- the aqueous equilibrium [Ni(H3SiO4)(H2O)5]⁺ ⇌ [Ni(H3SiO4)(OH)(H2O)4] + H⁺, ligand, in any protonation state: silicate: r2SCAN-D4/SMD//B3LYP-D4 with 12 explicit outer waters (remark: the same calculation in ωB97M-V/SMD missed its lab check; the method's mean absolute error on like measurements is 2.6 log units) acid ionization constant (pK_a) at 25 °C 6.6
- dissociation of [Co(C₂H₃N₃)(H₂O)₅]³⁺ into [Co(C₂H₃N₃)(OH)(H₂O)₄]²⁺ and H⁺ in water, ligand, in any protonation state: 1,2,4-triazole: PBE0-D3(BJ)/SMD//B3LYP-D4 with 12 explicit outer waters (remark: the same calculation in ωB97M-V/SMD missed its lab check; the method's mean absolute error on like measurements is 2.2 log units) acid ionization constant (pK_a) at 25 °C 1.7
- reaction [MoO₃(C₂H₃O₂)]⁻ + H₂O ⇌ [MoO₃(C₂H₃O₂)(OH)]²⁻ + H⁺ in aqueous solution, ligand, in any protonation state: acetate: ωB97M-V/SMD//B3LYP-D4 with no outer waters and a literature proton hydration energy (remark: this method missed its lab check; the method's mean absolute error on like measurements is 4.1 log units) acid ionization constant (pK_a) at 25 °C 9.9, standard Gibbs free energy of reaction at 25 °C 56.5 kJ/mol
- aqueous acid–base equilibrium [Cu(OH)₂(H₂O)₃] ⇌ H⁺ + [Cu(OH)₃(H₂O)₂]⁻: ωB97M-V/SMD//B3LYP-D4 with 12 explicit outer waters (remark: this method missed its lab check; the method's mean absolute error on like measurements is 1.6 log units) acid ionization constant (pK_a) at 25 °C 10.3, standard Gibbs free energy of reaction at 25 °C 59.0 kJ/mol
- dissociation of [CeF(H₂O)₇]³⁺ into [CeF(OH)(H₂O)₆]²⁺ and H⁺ in water: ωB97M-V/SMD//B3LYP-D4 with 12 explicit outer waters (remark: this method missed its lab check; the method's mean absolute error on like measurements is 1.6 log units) acid ionization constant (pK_a) at 25 °C 1.1, standard Gibbs free energy of reaction at 25 °C 6.5 kJ/mol
- the aqueous equilibrium [CeF5]²⁻ + H2O ⇌ [CeF5(OH)]³⁻ + H⁺: LC-ωPBE-D3(BJ)/SMD//B3LYP-D4 with no outer waters and a literature proton hydration energy (remark: the same calculation in ωB97M-V/SMD missed its lab check; the method's mean absolute error on like measurements is 4.1 log units) acid ionization constant (pK_a) at 25 °C 22.2
- aqueous equilibrium [Cu(SO4)(H2O)3]⁻ ⇌ [Cu(SO4)(OH)]²⁻ + 2 H2O + H⁺, ligand, in any protonation state: sulfate: DLPNO-CCSD(T)/CBS//B3LYP-D4 plus ωB97M-V/SMD solvation with no outer waters and a literature proton hydration energy (remark: the same calculation in ωB97M-V/SMD missed its lab check; the method's mean absolute error on like measurements is 4.4 log units) acid ionization constant (pK_a) at 25 °C 4.4
- the aqueous equilibrium [Co(C2O4)(H2O)4] ⇌ [Co(C2O4)(OH)(H2O)3]⁻ + H⁺, ligand, in any protonation state: oxalate: r2SCAN-D4/SMD//B3LYP-D4 with no outer waters and a literature proton hydration energy (remark: the same calculation in ωB97M-V/SMD missed its lab check; the method's mean absolute error on like measurements is 4.0 log units) acid ionization constant (pK_a) at 25 °C 11.1
- acid dissociation [Ru(NH₃)₂(H₂O)₄]²⁺ ⇌ [Ru(NH₃)₂(OH)(H₂O)₃]⁺ + H⁺ in water: PBE0-D3(BJ)/SMD//B3LYP-D4 with 12 explicit outer waters (remark: the same calculation in ωB97M-V/SMD missed its lab check; the method's mean absolute error on like measurements is 2.2 log units) acid ionization constant (pK_a) at 25 °C 8.6
- aqueous acid–base equilibrium [TiO(HPO₄)(H₂O)₄] ⇌ H⁺ + [Ti(HPO₄)(OH)₃(H₂O)₂]⁻, ligand, in any protonation state: phosphate: ωB97M-V/SMD//B3LYP-D4 with 12 explicit outer waters plus a DLPNO-CCSD(T) correction found without them (remark: the same calculation in ωB97M-V/SMD missed its lab check; the method's mean absolute error on like measurements is 1.9 log units) acid ionization constant (pK_a) at 25 °C 9.6
- loss of H⁺ and H₂O from [Ru(C₆H₆O₇)(H₂O)₄]⁺ to give [Ru(C₆H₅O₇)(H₂O)₃] in water, ligand, in any protonation state: citrate: PBE0-D3(BJ)/SMD//B3LYP-D4 with 12 explicit outer waters (remark: the same calculation in ωB97M-V/SMD missed its lab check; the method's mean absolute error on like measurements is 2.2 log units) acid ionization constant (pK_a) at 25 °C -2.6
- the aqueous equilibrium [WO2(OH)2(H2O)2] ⇌ [WO3(OH)]⁻ + 2 H2O + H⁺: r2SCAN-D4/SMD//B3LYP-D4 with 12 explicit outer waters (remark: the same calculation in ωB97M-V/SMD missed its lab check; the method's mean absolute error on like measurements is 2.6 log units) acid ionization constant (pK_a) at 25 °C 3.0